DFT (r2SCAN) gives tetragonal Ta2PrRbO7 (P4/mmm) a volume of 15.3 Å3/atom.